First-principles data

When a 2D form of ClF4Ge4N (space group Cm, No. 8) (layer number N = 1) is calculated with rVV10, the mean nearest-neighbour (NN) spacing is 1.999 Å, the thickness between the outermost atoms is 3.731 Å, the unit-cell parameter a is 4.912 Å and the unit-cell parameter b is 8.179 Å.
We ran rVV10 on a 2D form of O10PdPtTe4 (space group P-1, No. 2) (2L) and found that its mean nearest-neighbour (NN) spacing is 1.947 Å, its thickness between the outermost atoms is 11.00 Å and its average layer spacing d_avg is 5.074 Å.
We ran DFT-PBE on the (100) surface of TiMoCo2Si2 (space group Pmn21) (5.4 Å film) and found that its mean nearest-neighbour (NN) spacing is 2.325 Å, its z_max − z_min of the slab's atomic positions is 3.943 Å and its min. internuclear distance is 2.219 Å.
When the (110) surface of TaRuNiAl (space group P4mm) (4.2 Å film) is calculated with DFT-PBEsol, the mean nearest-neighbour (NN) spacing is 2.477 Å, the z_max − z_min of the slab's atomic positions is 2.339 Å and the min. internuclear distance is 2.451 Å.
When the (001) surface of ZrGeO4 (space group I41/a) (10.5 Å film) is calculated with DFT-PBEsol, the mean nearest-neighbour (NN) spacing is 1.844 Å, the z_max − z_min of the slab's atomic positions is 9.693 Å and the min. internuclear distance is 1.792 Å.
When the (11-20) face of CuPt-type GaInP2 (7.9 Å thin film) is calculated with DFT-PBEsol, the mean nearest-neighbour (NN) spacing is 2.316 Å, the z_max − z_min of the slab's atomic positions is 6.694 Å and the min. internuclear distance is 2.184 Å.
We ran DFT-PBE on the (001) face of C3Ta2V (space group Immm, No. 71) (9.3 Å thin film) and found that its mean nearest-neighbour (NN) spacing is 2.123 Å, its z_max − z_min of the slab's atomic positions is 7.733 Å and its min. internuclear distance is 2.077 Å.
We ran DFT-PBE on the (010) surface of Pb2ZrTiO6 (space group Amm2) (8.0 Å film) and found that its mean nearest-neighbour (NN) spacing is 2.022 Å, its z_max − z_min of the slab's atomic positions is 7.885 Å and its min. internuclear distance is 1.755 Å.
We ran DFT-PBEsol on the (110) face of rock-salt FK (16.9 Å thin film) and found that its mean nearest-neighbour (NN) spacing is 2.598 Å, its z_max − z_min of the slab's atomic positions is 14.84 Å and its min. internuclear distance is 2.544 Å.
We ran DFT-PBEsol on the (100) face of CGe2Si2Sn (space group Imm2, No. 44) (5.4 Å thin film) and found that its mean nearest-neighbour (NN) spacing is 2.173 Å, its z_max − z_min of the slab's atomic positions is 4.818 Å and its min. internuclear distance is 1.415 Å.
When the (110) face of α-P2W (8.7 Å thin film) is calculated with DFT-PBEsol, the mean nearest-neighbour (NN) spacing is 2.365 Å, the z_max − z_min of the slab's atomic positions is 7.795 Å and the min. internuclear distance is 2.180 Å.
When the (110) face of Heusler Co2GaMn (8.1 Å thin film) is calculated with DFT-PBE, the mean nearest-neighbour (NN) spacing is 2.436 Å, the z_max − z_min of the slab's atomic positions is 6.351 Å and the min. internuclear distance is 2.393 Å.
We ran DFT-PBE on the (110) face of Al2CoRh (space group P4/mmm, No. 123) (6.2 Å thin film) and found that its mean nearest-neighbour (NN) spacing is 2.488 Å, its z_max − z_min of the slab's atomic positions is 4.250 Å and its min. internuclear distance is 2.417 Å.
When the (11-20) face of HfSi2Ta (space group R-3m, No. 166) (3.7 Å thin film) is calculated with DFT-PBEsol, the mean nearest-neighbour (NN) spacing is 2.469 Å, the z_max − z_min of the slab's atomic positions is 2.415 Å and the min. internuclear distance is 2.443 Å.
When the (10-10) face of BaS3Ta (space group P6_3/mmc, No. 194) (17.6 Å thin film) is calculated with DFT-PBEsol, the mean nearest-neighbour (NN) spacing is 2.630 Å, the z_max − z_min of the slab's atomic positions is 15.90 Å and the min. internuclear distance is 2.453 Å.
We ran DFT-PBE on the (110) surface of zinc-blende GaAs (space group F-43m) (10.2 Å film) and found that its mean nearest-neighbour (NN) spacing is 2.482 Å, its z_max − z_min of the slab's atomic positions is 8.627 Å and its min. internuclear distance is 2.464 Å.
When the (100) face of N2TaW (space group Imm2, No. 44) (8.8 Å thin film) is calculated with DFT-PBE, the mean nearest-neighbour (NN) spacing is 2.140 Å, the z_max − z_min of the slab's atomic positions is 7.157 Å and the min. internuclear distance is 2.069 Å.
When the (110) face of rock-salt NTi (6.0 Å thin film) is calculated with DFT-PBE, the mean nearest-neighbour (NN) spacing is 2.011 Å, the z_max − z_min of the slab's atomic positions is 4.438 Å and the min. internuclear distance is 1.979 Å.
We ran DFT-PBE on the (001) face of Ni3Pd2 (space group C2/m, No. 12) (5.5 Å thin film) and found that its mean nearest-neighbour (NN) spacing is 2.444 Å, its z_max − z_min of the slab's atomic positions is 3.938 Å and its min. internuclear distance is 2.417 Å.
When a 2D form of Bi2Ge2Se5 (space group P-3m1, No. 164) (layer number N = 1) is calculated with r2SCAN+rVV10, the mean nearest-neighbour (NN) spacing is 2.825 Å, the thickness between the outermost atoms is 13.51 Å and the unit-cell parameter a is 4.055 Å.
We ran DFT-PBEsol on the (0001) face of GaInO3 (space group R-3, No. 148) (14.1 Å thin film) and found that its mean nearest-neighbour (NN) spacing is 1.988 Å, its z_max − z_min of the slab's atomic positions is 12.04 Å and its min. internuclear distance is 1.919 Å.
When the (11-20) face of CoMn (space group P-6m2, No. 187) (7.3 Å thin film) is calculated with DFT-PBEsol (remark: doubtful), the mean nearest-neighbour (NN) spacing is 2.329 Å, the z_max − z_min of the slab's atomic positions is 5.915 Å and the min. internuclear distance is 2.311 Å.
When the (11-20) face of MoN2Ti (space group P-6m2, No. 187) (5.2 Å thin film) is calculated with DFT-PBEsol, the mean nearest-neighbour (NN) spacing is 1.964 Å, the z_max − z_min of the slab's atomic positions is 3.760 Å and the min. internuclear distance is 1.924 Å.
We ran rev-vdW-DF2 on a 2D form of Br2Pb (space group Cmce, No. 64) (2L) and found that its mean nearest-neighbour (NN) spacing is 3.052 Å, its thickness between the outermost atoms is 9.945 Å and its average layer spacing d_avg is 6.533 Å.